Simulation summary

Task: estimate the hybrid DFT (HSE06) result for Hf-site Y (Y_Hf) in hafnia (Pca2₁) (charge 0, spin 1/2, about C1 symmetry, nucleus: Hf with 7 O at 2.09 to 2.21 Å, 2.13 Å from the atom with the most spin) (remark: a lower, rearranged state exists; the defect's images may have set the spin's place; the electron may be partly the host's own; the isotropic part lacks core polarization).
Answer: A_iso(¹⁷⁷Hf) -16.4 MHz and dipolar ¹⁷⁷Hf hyperfine coupling constant T (A∥ = a_iso + 2T) -0.54 MHz

Q: What does hybrid DFT (HSE06) give for O on C's site with added H near the interface of SiO2 on the polar faces of 4H-SiC (4.2 Å into the 4H-SiC from interface 1, the Si face, (0001), of 4H-SiC against SiO2) (remark: one site in one model)?
A: The M_tot (spin) for charge state +3 is 0.00 μB.